Within ωB97M-V//r2SCAN+rVV10, the reaction O-H* + SiH2(NEt2)2 → O-SiH2(NEt2)* + HNEt2 (first ligand exchange) on amorphous SiO2 with a surface OH concentration of 4.1 per nm² (surface cell area 1.45 nm²) (remark: not checked against measurements; one patch of a glass that a learned potential made) is found to have an adsorption energy of the reactant before it reacts (negative values mean binding) of -1.19 eV, a net reaction energy including product desorption, from separated reactants to separated products of -1.21 eV and a reaction energy from separated reactants to separated products, best site found of -1.33 eV.

The reaction In(CH3)3(g) + H* → In(CH3)2* + CH4(g) (exchange with a surface group; the molecule's C atom bonds to the surface group's H atom, and the rest of the molecule stays on the surface) at a surface N atom on H-covered AlN(000-1) (H on three top atoms in four, 1.00 nm² cell) was studied in ωB97M-V//r2SCAN+rVV10 (remark: not checked against measurements), where its adsorption energy of the reactant before it reacts (negative values mean binding) equals -1.83 eV, its net reaction energy including product desorption, from separated reactants to separated products equals -1.32 eV, its reaction energy excluding product desorption (separated reactants to adsorbed products) equals -1.54 eV and its desorption energy of the gas-phase product equals 0.22 eV.

The reaction H(g) + Cl* → HCl(g) (abstraction by a radical) at a surface Si atom on Cl-terminated Si(001)-(2×1) under −3.0% biaxial strain (surface cell area 2.22 nm²) was studied in rev-vdW-DF2//r2SCAN+rVV10 (remark: not checked against measurements), where its adsorption energy of the reactant before it reacts (negative values mean binding) equals -0.06 eV, its net reaction energy including product desorption, from separated reactants to separated products equals -0.52 eV, its reaction energy excluding product desorption (separated reactants to adsorbed products) equals -0.74 eV and its desorption energy of the gas-phase product equals 0.22 eV.

Within rev-vdW-DF2//r2SCAN+rVV10, the reaction O-Zr(C5H5)(NMe2)2* + H2O → O-Zr(C5H5)(NMe2)(OH)* + HNMe2 (co-reactant's ligand exchange; following O-H* + ZrCp(NMe2)3 → O-Zr(C5H5)(NMe2)2* + HNMe2; the grafted Zr is bonded to two O of the surface) on hydroxylated monoclinic ZrO2(-111) with 4.5 bridging OH/nm² (surface cell area 1.33 nm²) (remark: not checked against measurements) is found to have an adsorption energy of the reactant before it reacts (negative values mean binding) of -1.04 eV, a net reaction energy including product desorption, from separated reactants to separated products of -1.05 eV and a reaction energy excluding product desorption (separated reactants to adsorbed products) of -0.23 eV.

The etch step (*Ge)2(*SiH)GeF + HF(g) → (*Ge)(*SiH)GeF2 + *GeH (HF breaking the Ge-Ge back bond) on H-terminated Si0.5Ge0.5(100)-(2×1) surface with one H per dimer atom (surface unit cell of 1.22 nm²) was studied in r2SCAN+rVV10 (remark: not checked against measurements; one random arrangement of the alloy), where its ΔE_ads before reaction (negative if bound) equals -0.55 eV and its reaction energy ΔE_r from the isolated reactants to the product equals -0.07 eV.

The reaction N-H* + Hf(MeCp)2Me(OMe) → N-Hf(MeCp)2(OMe)* + CH4 (first ligand exchange) on β-Si3N4(0001) with 6.0 NH2 and 6.0 NH per nm² (1.50 nm² cell) was studied in r2SCAN+rVV10 (remark: not checked against measurements), where its adsorption energy of the reactant before it reacts (negative values mean binding) equals -0.77 eV, its net reaction energy including product desorption, from separated reactants to separated products equals -1.18 eV, its reaction energy from separated reactants to separated products, best site found equals -1.37 eV, its reaction energy excluding product desorption (separated reactants to adsorbed products) equals -1.34 eV and its desorption energy of the gas-phase product equals 0.17 eV.

Within RPBE//r2SCAN+rVV10, the reaction Si2H6(g) → SiH3* + SiH3* (dissociative adsorption) at the two atoms of one dimer (bare Si and bare Si) on H-passivated Si(001)-2×1, except at the reaction site, with a single C atom in the closest non-bonded top-layer site of the same type (surface cell area 2.36 nm²) (remark: not checked against measurements) is found to have an adsorption energy of the reactant before it reacts (negative values mean binding) of 0.14 eV and an overall reaction energy, from the separated reactants to the product of -1.89 eV.

The etch step *TiBr + HBr(g) → *TiBr-Br + H (on 1 O) (HBr splitting its H-Br bond; once the site has reacted with 1 HBr) on clean (101) face of anatase-phase TiO2 (1.16 nm² supercell) was studied in r2SCAN+rVV10 (remark: not checked against measurements), where its ΔE_ads prior to reaction (< 0 when bound) equals -0.73 eV.